Computed values

1. HfCu4Si2 [#136]: DFT (r2SCAN) (remark: metallic, and in good metals electrons carry most of the heat) K/μ 2.28, longitudinal sound velocity 5.42 km s⁻¹, transverse acoustic velocity 2.85 km s⁻¹, average speed of sound 3.18 km s⁻¹, θ_D 401 K, κ_min 1.1 W/(m K)
2. PdAlCrO6 [#102]: DFT (r2SCAN) K/μ 2.06, longitudinal sound velocity 8.53 km s⁻¹, transverse acoustic velocity 4.63 km s⁻¹, average speed of sound 5.16 km s⁻¹, θ_D 725 K, κ_min 2.2 W/(m K)
3. Ca13Ir2 [#2]: DFT (r2SCAN) (remark: metallic, and in good metals electrons carry most of the heat) K/μ 1.61, longitudinal sound velocity 3.60 km s⁻¹, transverse acoustic velocity 2.10 km s⁻¹, average speed of sound 2.33 km s⁻¹, θ_D 206 K, κ_min 0.38 W/(m K)
4. Ba4Se3 [#166]: r²SCAN+rVV10 (remark: metallic, and in good metals electrons carry most of the heat) K/μ 2.81, longitudinal sound velocity 3.00 km s⁻¹, transverse acoustic velocity 1.47 km s⁻¹, average speed of sound 1.66 km s⁻¹, θ_D 143 K, κ_min 0.28 W/(m K)
5. Rh3Pt7 [#12]: DFT (r2SCAN) (remark: metallic, and in good metals electrons carry most of the heat) K/μ 2.57, longitudinal sound velocity 4.45 km s⁻¹, transverse acoustic velocity 2.25 km s⁻¹, average speed of sound 2.53 km s⁻¹, θ_D 305 K, κ_min 0.82 W/(m K)
6. Pr3Si2 [#127]: DFT (r2SCAN) (remark: metallic, and in good metals electrons carry most of the heat) K/μ 1.70, longitudinal sound velocity 4.46 km s⁻¹, transverse acoustic velocity 2.56 km s⁻¹, average speed of sound 2.85 km s⁻¹, θ_D 282 K, κ_min 0.59 W/(m K)
7. Y6AsTe3S2 [C2/m]: r²SCAN+rVV10 (remark: metallic, and in good metals electrons carry most of the heat) K/μ 1.69, longitudinal sound velocity 4.94 km s⁻¹, transverse acoustic velocity 2.85 km s⁻¹, average speed of sound 3.16 km s⁻¹, θ_D 320 K, κ_min 0.68 W/(m K)
8. Cs2PtSe2 [#71]: r²SCAN+rVV10 K/μ 2.35, longitudinal sound velocity 2.83 km s⁻¹, transverse acoustic velocity 1.48 km s⁻¹, average speed of sound 1.65 km s⁻¹, θ_D 156 K, κ_min 0.32 W/(m K)